Calculated properties

When Zn2SnO4 (P4122) with Ge on 3.12% of the Zn sites (7.7×10²⁰ cm⁻³) (periodic array of neutral dopants, site beside 6 O, at the undoped r2SCAN lattice, site symmetry 2, no spin-orbit coupling) is calculated with TASK on r2SCAN geometries (remark: not checked against measurements; another form is close in energy, and other methods may prefer it; the Fermi level is uncertain), the Fermi level above the conduction band edge is 1.296 eV.